- CuBaSeF (space group P4/nmm): r2SCAN meta-GGA hole mass (harmonic mean over directions) 0.814 m_e
- Co$_{2}$FeGe$_{4}$ (space group C2/m), +2.4% biaxial strain in (001), no Poisson relaxation: PBEsol+DMFT largest lasting moment of a d shell in the paramagnet 0.405 μB, largest instantaneous moment of a d shell 1.696 μB, mass enhancement of the quasiparticles 1.624
- PbGeBr$_{4}$ (space group C2): rVV10 formation energy -1.02 eV/atom
- PtPd$_{5}$ (space group P-62m): MS-PBEl density of states within about 0.2 eV of the Fermi level 1.992 states/eV per atom
- CoGaInScO$_{6}$ (space group R3): mBEEF (remark: doubtful) mean electron effective mass 2.67 m_e
- Ru$_{5}$AgCo$_{4}$ (space group P4/mmm), in the unit cell of Co$_{4}$AgAl$_{5}$: HSE03 calculated band gap 0.00 eV
- Zr$_{3}$GeAs (space group Cmcm): DFT-LDA (remark: doubtful: it includes the strain energy of another functional's geometry) formation energy -0.82 eV/atom
- Ag$_{3}$Ta$_{5}$ (space group C2/m), (010) in-plane biaxial strain of +0.8%: DFT (PBEsol) calculated band gap 0.00 eV
- LiMnIrO6 (space group P312): r2SCAN meta-GGA (remark: doubtful: the average over energy may be far from the value at the Fermi level itself, and can even change the other way) spin polarisation near the Fermi level -49.53 %
- Ga$_{2}$Ru (space group Fddd), (001) in-plane biaxial strain of -0.5%: PBEsol+DMFT largest lasting moment of a d shell in the paramagnet 0.016 μB, largest instantaneous moment of a d shell 1.458 μB
- Cu$_{2}$La$_{2}$Se$_{5}$ (space group P4$_{2}$/m): DFT (PBEsol) elastic constant C33 112.5 GPa, elastic constant C44 10.28 GPa, Poisson's ratio (Hill average) 0.387, longitudinal speed of sound in a polycrystal 3.712 km/s, transverse speed of sound in a polycrystal 1.593 km/s, elastic Debye temperature 185.0 K
- ZnBa$_{3}$O$_{4}$ (space group Amm2): HSE06 hybrid DFT (remark: doubtful: two programs disagree under PBEsol) lattice constant a 4.014 Å
- Sn$_{2}$Cu$_{3}$Pd$_{3}$ (space group Pmmm): TM density of states within about 0.2 eV of the Fermi level 0.413 states/eV per atom
- SbPTe$_{2}$S$_{4}$ (space group P1), in the unit cell of AsPTe$_{2}$S$_{4}$: HSE06 hybrid DFT calculated band gap 1.33 eV
- C$_{7}$H$_{5}$I$_{2}$NO$_{2}$ (space group P-1): rVV10 (remark: doubtful) hole mass (harmonic mean over directions) 1.995 m_e
- Sr3CaAu6Ag2 (space group F222), at 2 GPa: DFT (PBEsol) density of states within about 0.4 eV of the Fermi level 0.344 states/eV per atom